Simulation summary

* CaCu$_{4}$P$_{2}$ (R$\bar{3}$m, No. 166), lattice fixed to that of CaCu$_{4}$As$_{2}$: HSE06 hybrid DFT (remark: without LO-TO splitting) highest Γ-point phonon frequency 279 cm^-1